| formula | space group | case | method | remark | conduction band minimum below the vacuum level [eV] |
|---|---|---|---|---|---|
| monoclinic AuCaTe<sub>3</sub>Y | P2<sub>1</sub>/m | (0 0 1) surface, terminated by 2 Te over Y, from the bulk band edges | r2SCAN+rVV10 | - | 4.37 |
| orthorhombic Ca<sub>2</sub>O<sub>4</sub>Zr | Pbam | (0 1 0) surface, terminated by O over Ca, from the bulk band edges | HSE | - | 0.29 |
| rhombohedral CuO<sub>2</sub>Sm | R-3m | (01-15) surface, terminated by half a plane of SmO<sub>2</sub> over Cu, from the bulk band edges | r²SCAN | 4f levels left out | 2.41 |
| orthorhombic BiLiSr | Pnma | (0 0 1) surface, terminated by Li over Bi, from the bulk band edges | HSE | - | 1.80 |
| SnRuTe | P21/c | (100) surface, ending in Sn over Ru, from the bulk band edges | r²SCAN | - | 4.16 |
| hexagonal ZnIn2S4 | P-3m1 | (0001) surface, ending in S over In, from the bulk band edges | r2SCAN+rVV10 | - | 4.42 |
| orthorhombic AsBBaS<sub>4</sub> | Pnma | (1 0 0) surface, terminated by S over BAs, 2 S and S, from the bulk band edges | r2SCAN+rVV10 | - | 4.10 |
| orthorhombic CuS<sub>3</sub>SmSr | Pnma | (1 0 0) surface, terminated by S over Sm and S, from the bulk band edges | HSE | 4f levels left out | 3.70 |